crystal  space group  method  remark  result  expt.
MoPb$_2$  P6$_4$22  GGA-PBEsol  without LO-TO splitting  highest-frequency Γ mode without LO–TO splitting 156 cm^-1  -
WC  P63/mmc  MACE-MPA-0 (machine-learned potential)  -  enthalpy of formation -0.03 eV/atom  WC (P-6m2): formation enthalpy = -40.041 kJ/mol (298 K)